{"compound": "SiH₃SiH₂SiH₂ adsorbed on the CO-precovered Si-terminated CoSi₂(111) surface (3.6 CO/nm²)", "system": "surface cell area 1.12 nm²", "method": "RPBE//rev-vdW-DF2", "remark": "the same calculation in rev-vdW-DF2 missed its lab check on clean surfaces; a pose with a barely broken bond is lower; an adsorbed state may be short-lived", "change in adsorption energy relative to the clean surface (positive = weaker binding) [eV]": 0.46}
{"compound": "hydroxylated anatase TiO₂ (001) facet with 4.7 singly coordinated OH groups per nm²", "system": "N atom (in C10H31N5Ta; bonded to H, 2 C and Ta) of reacted Ta(NMe2)5 (turned into C10H31N5Ta (with H from the slab, on O)), adsorbed at an areal density of 0.78/nm²", "method": "r2SCAN on r2SCAN+rVV10 geometries", "remark": "the real surface's full reconstruction is left out; other products may be lower", "ground-state Bader charge of N [e]": -1.19, "Bader charge of N with the core hole (hole charge included) [e]": -1.20, "Bader electrons gained by the adsorbate upon core-hole creation (overestimates the charge transfer)": 0.08}
{"compound": "Ge(100)-(2×1), with one H on each dimer atom", "system": "F atom (in F2N; bonded to N; one of 2 alike) of reacted NF3 (split into F2N (on Ge) and F (on Ge)), coverage 0.78 per nm²", "method": "r2SCAN ΔSCF on r2SCAN+rVV10 geometries", "remark": "not checked against measurements; other products may be lower", "initial-state contribution to the F 1s core-level shift relative to F bonded to N in gas-phase NF₃ [eV]": -1.83}
{"compound": "thermal ALD of Ir on Ir(211) from Ir(EtCp)(cod), then HCOOH", "system": "doses: 10 Pa for 2 s then 100 Pa for 10 s, with 5 s purges, cod: 1,5-cyclooctadiene", "method": "a mean-field microkinetic model on RPBE//rev-vdW-DF2 (worse than guessing on published processes)", "remark": "this model missed its lab check; every site acts as a step edge in the model; the precursor already loosens a ligand as it lands; the model has no sink for the precursor's carbon, so any that stays limits growth; no growth of Ir, with solid C favoured; that may be false, as this functional puts deposition too far uphill", "net Ir deposition per ALD cycle at 100 °C [atoms/nm²]": 0.0079, "net Ir deposition per ALD cycle at 300 °C [atoms/nm²]": 0.013}
{"compound": "fluorine-terminated bixbyite-type In₂O₃(111) with a F surface density of 3.4 nm⁻²", "system": "ligand transfer F* + Ga(NMe2)3 → NMe2* + GaF(NMe2)2, which hands NMe2 to a top In atom (originally bonded to 3 O and 3 F), 1.78 nm² surface cell", "method": "HSE06-D3(BJ)//r2SCAN+rVV10", "remark": "r2SCAN+rVV10 missed its lab check on barriers; a higher saddle may lie on the way; its electronic state is in doubt", "backward barrier from the adsorbed product state [eV]": 0.54}
{"compound": "carbon (C)", "space_group": "Fd-3m, No. 227", "system": "Y_C defect, net magnetization 1 μB (q = +2), 0 μB (q = +1)", "method": "HISS + one-dimensional multiphonon theory with HSE06 coupling", "remark": "may be a broken-symmetry spin state; the spin is unsure; from an extrapolated curve; depends on where the coupling is taken; such values missed their lab check badly, and real capture can be far faster", "direct nonradiative multiphonon hole capture cross section at T = 300 K, initial charge state +1 [cm²]": 4.2e-18}
{"compound": "B-O bond cleavage in the borosilicate glass cluster model B(OH)F-OSi(OH)₃ by HF together with H₃PO₄ in aqueous solution", "system": "3 more H2O in the explicit shell, preassociated etchant at 1 mol/L, a further (second) alternative to the lowest route, associative", "method": "PBE0-D3(BJ)/SMD//B3LYP-D4", "remark": "this method missed its lab check", "Gibbs free energy of activation ΔG‡ at 25 °C for the greatest climb from the reactants or any previously reached minimum [kJ/mol]": 56.0}
{"compound": "gas-phase dissociation Te(NH2)(NEt2)⁺ → Te(NH2) + NEt2⁺ (rearranged)", "method": "ωB97M-V//ωB97X-D3(BJ)", "remark": "not checked against measurements; the ion is at best metastable", "reaction energy for dissociation at 0 K [eV]": -0.20}
{"compound": "gaseous propionic acid (EtCOOH)", "system": "C atom (bonded to 2 O and C), free molecule", "method": "all-electron r2SCAN ΔSCF on r2SCAN+rVV10 geometries", "carbon 1s core-electron binding energy shift (ΔCEBE) from C bonded to 4 H in gaseous CH₄ [eV]": 4.08}
{"compound": "clean InN(0001) with a 2×2 In-adatom reconstruction", "system": "reaction Si2H6(g) → SiH3* + SiH3* (dissociative adsorption; SiH3 goes to the In adatom and SiH3 to the In rest atom) at an adatom and the nearest rest atom (bare In and bare In), 1.30 nm² surface cell", "method": "HSE06-D3(BJ)//r2SCAN+rVV10", "remark": "r2SCAN+rVV10 missed its lab check on barriers; a lower path may exist; its electronic state is in doubt", "apparent activation energy (TS relative to the separated reactants) [eV]": 0.28, "barrier for the reverse reaction [eV]": 1.45}
{"compound": "OH-terminated amorphous SiO₂ (4.1 OH nm⁻²)", "system": "band of the Si-O stretch of O bonded to Hf and Si (mixed with the Si-O stretch of OH bonded to Si; the lower in wavenumber of 2 such; 4 modes per cell) at the reacting site after the step O-H* + (O)2Hf(C5H5)(NMe2)* → (O)3Hf(C5H5)* + HNMe2 (earlier: HfCp(NMe2)3 binds at O-H and loses NMe2 as HNMe2, then the grafted group loses NMe2 as HNMe2 to another O-H), cell area 1.5 nm²", "method": "r2SCAN+rVV10", "remark": "one small patch, and a learned potential made the glass; the product may have lower forms", "avg. bond length (stretching bonds) [Å]": 1.617, "Cartesian spring constant between the bonded atoms along the internuclear axis [eV/Å²]": 25.5, "portion of the band attributable to the stated motion [%]": 42}
{"compound": "gaseous Si(NCO)2", "system": "name: bis(isocyanato)silicon", "method": "G0W0@ωB97X-D3(BJ)//ωB97X-D3(BJ)", "vertical ionization energy from occupied level 7 (counted from the HOMO, degenerate levels as one) [eV]": 16.4, "vertical ionization energy from occupied level 8 (counted from the HOMO, degenerate levels as one) [eV]": 17.3, "vertical ionization energy from occupied level 9 (counted from the HOMO, degenerate levels as one) [eV]": 17.8, "vertical ionization energy from occupied level 10 (counted from the HOMO, degenerate levels as one) [eV]": 18.4}
{"compound": "reaction Rh(cod)(Cp)* → Rh(cyclo[CH2CH2CHCHCH2CHCHCH])(Cp)* + H* on Rh(211) precovered with 7.9 O per nm²", "system": "1.78 nm² cell, cod: 1,5-cyclooctadiene", "method": "harmonic transition-state theory on RPBE//rev-vdW-DF2", "remark": "the barrier may be too high, as the path starts above the reactants' lowest state; the layer rearranges into a higher form than its reference, and a lower one may exist; may be too fast, as any rise to the separated fragments isn't counted", "base-10 logarithm of the reaction probability per incident gas molecule at 300 °C, if not blocked by the layer": -36.7}
{"compound": "aqueous etch step in which H2O cleaves the Si-Si bond of SiF₃-Si(SiH₃)(GeH₃)₂ (cluster model of SiGe)", "system": "alternative associative route rather than the lowest found, in neat water with 3 additional explicit waters", "method": "ωB97M-V/C-PCM//B3LYP-D4", "remark": "this method missed its lab check", "Gibbs free energy of activation ΔG‡ at 25 °C for the greatest climb from the reactants or any previously reached minimum [kJ/mol]": 93.8}
{"compound": "CuAu-I ordered InGaAs₂", "space_group": "P-4m2, No. 115", "system": "Si_In–Zn_Ga, In and Ga in alternate (001) planes (the real alloy is mostly random), charge 0, C1 symmetry, local vibrational mode: the highest of 3", "method": "HSE06 at r2SCAN's lattice", "vibrational wavenumber in the harmonic approximation using a cell with 64 sites and a single k point [cm^-1]": 381}
{"compound": "splitting of surface-bound AlH₂(acac) into AlH₂ and acac adsorbates on the RuAl(110) surface terminated by aluminum and ruthenium", "system": "acac: acetylacetonate", "method": "rev-vdW-DF2", "remark": "this method puts whole depositions too far uphill", "reaction energy at infinite separation of the adsorbed species [eV]": 1.08}
{"compound": "amorphous In-Ga-Zn-O (In:Ga:Zn = 2:1:1)", "system": "O atom (neighbours Ga at 1.82 Å (which has 4 O), In at 2.13 Å (6 O), In at 2.31 Å (5 O); 2.36 Å from the defect) at an O vacancy (charge 0; the missing O was bonded to 2 Ga and 1 Zn; nearest metals Ga at 1.4 Å, Ga at 1.5 Å, Zn at 2.1 Å, Ga at 2.8 Å and Ga at 3.7 Å), 1 eV broadening, energies calibrated against the measured ZnO peak", "method": "r2SCAN with a full core hole", "remark": "not checked against measurements; a learned potential made the glass", "O K-edge XAS cross section at the maximum of the sole peak [Mb]": 1.15}
{"compound": "aqueous cleavage of the Sn-O bond of Sn(OH)₃-OIn(OH)₂(H₂O) (a cluster model of an oxide of In, Ga, Zn or Sn, such as IGZO or ITO) by H₃PO₄", "system": "3 additional explicit water molecules, 1 M etchant, pathway in which the metal first binds the incoming group", "method": "ωB97M-V/SMD//B3LYP-D4", "remark": "this method missed its lab check; in ωB97M-V/SMD it lies below a neighboring minimum, so is no barrier from that side; includes the metal's uptake of water; the metal may hold too few waters; forms with a further bridge, which can be much lower, were left out", "relative Gibbs energy of TS2 (hydrogen transfer, 25 °C, separated reactants as zero) [kJ/mol]": -108.8}
{"compound": "reaction Ni(tmeda)Cl2* → NiCl2* + tmeda* on Ni/Si-terminated NiSi(111) precovered with 3.9 I per nm²", "system": "1.54 nm² cell, tmeda: tetramethylethylenediamine", "method": "harmonic transition-state theory on rev-vdW-DF2", "remark": "this method missed its lab check on clean surfaces' barriers; the path may rise further; any barrier to entering the layer is left out; only an estimate, as no saddle converged; may be too fast, as any rise to the separated fragments isn't counted", "base-10 logarithm of the reaction probability per incident gas molecule at 300 °C, if not blocked by the layer": 0.0}
{"compound": "Ru(0001)/Hf₀.₅Zr₀.₅O₂(100)/Ru(0001) heterostructure in short circuit with Hf₀.₅Zr₀.₅O₂ in the P42/nmc phase", "system": "8 cation planes thick, ordered alloy, clamped to the polar phase's lattice, pseudocubic indices, fourfold axis in the plane along the polar phase's long axis, hcp Ru strained to fit the film, abrupt single-domain model", "method": "r2SCAN+rVV10", "remark": "not checked against measurements; the electrode is strained by up to 5.9%", "E(capacitor) − E(same capacitor, polar film) [meV per formula unit]": 87, "part of the energy relative to the polar capacitor that comes from the two interfaces and the field [J/m²]": 0.23}
{"compound": "interstitial hydrogen impurity just beneath the (111) face of palladium", "system": "least tightly bound of 6 adsorbed H per cell (10.1 per nm²), incorporated at its most favorable site up to 2.15 Å into the slab, with the others kept on the surface", "method": "rev-vdW-DF2", "maximum displacement of a substrate atom due to all H atoms in the supercell [Å]": 0.09, "total host strain energy E_strain from all H atoms in the cell [eV]": 0.09}
{"compound": "a 2-atom Al cluster on W(110), with half a layer of O in threefold hollows (2×1)", "system": "lowest form found, including any reaction with the surface", "method": "r2SCAN+rVV10", "remark": "this method missed its lab check; it reacts with the surface, and a lower structure may well be missing", "energy per atom to break the cluster up completely into isolated adatoms on the surface [eV]": 0.62, "formation energy per atom with respect to bulk metal [eV]": -0.23, "average energy per atom needed to remove all atoms of the cluster from the surface to vacuum as free atoms [eV]": 3.97}
{"compound": "zinc blende SiGe", "system": "Re_Si defect, an ordered alloy, charge 0, spin 1/2, about D2d symmetry, nucleus: Si with 4 Ge at 2.40 Å, 7.86 Å from the atom with the most spin, mean of 8 alike", "method": "HSE06 hybrid DFT", "N↑ − N↓ in the atom's Voronoi cell [electrons]": 0.001}
{"compound": "MoCl₄ + Al(C₂H₅)₃ → Mo(C₂H₅)Cl₃ + Al(C₂H₅)₂Cl (gas-phase ligand exchange)", "method": "transition-state theory with Eckart tunneling on ωB97M-V//ωB97X-D3(BJ) (ωB97X-V for some structures)", "remark": "not checked against measurements; in ωB97M-V at 300 °C it's limited by collisions, so only an upper bound; a far lower saddle may exist; overstated, as the saddle lies below the reactants", "log10 of the per-collision reaction probability at 100 °C in the high-pressure limit": 0.0, "log10 of the per-collision reaction probability at 200 °C in the high-pressure limit": 0.0, "log10 of the per-collision reaction probability at 300 °C in the high-pressure limit": 0.0, "log10 of the per-collision reaction probability at 400 °C in the high-pressure limit": 0.0}